Computed values

transition-state theory on ωB97M-V//r2SCAN+rVV10 predicts that the reaction [C3H7O]* + HfCl4 → Cl* + [C3H7O]HfCl3 at a full inhibitor layer of isopropanol (bound by iPrOH + OH* → C3H7O* + H2O; 5.0 per nm²) on OH-terminated amorphous HfO₂ (6.7 OH nm⁻²) (1.19 nm² slab cell, gas phase at 10 Pa) (remark: not checked against measurements; from a constrained structure, not a true saddle; one patch of a glass that a learned potential made; other bonds change too; the top may be a constrained point on the way into the layer; with estimated vibrations) has a kB T² d ln k/dT for the reaction from the adsorbed state at 250 °C of 0.79 eV, a log10 k_fwd (k_fwd in s⁻¹, adsorbed reactant) at 250 °C of 4.0, a log kb (base 10, backward reaction, s⁻¹) at 250 °C of 3.7 and a decadic logarithm of the reaction probability per incident molecule at 250 °C of -8.5.